Computed values

Within r²SCAN, Ti4PtLi [P4/mmm, no. 123] (remark: without LO-TO splitting) is found to have a highest Γ-point phonon frequency of 389 1/cm.

cotunnite (PbCl2) [Pnma, no. 62] (at 8 gigapascals) was studied in PET-OMAD-S (machine-learned potential) (remark: without LO-TO splitting), where its highest Γ-point phonon frequency equals 255 1/cm.

ordered Cd0.5Mg0.5S [R3m, no. 160] was studied in MACE-MPA-0 (machine-learned potential) (remark: without LO-TO splitting), where its highest Γ-point phonon frequency equals 360 1/cm.

Sc4Sb3Se [Pmm2, no. 25] was studied in SevenNet-l3i5 (machine-learned potential) (remark: without LO-TO splitting), where its highest Γ-point phonon frequency equals 264 1/cm.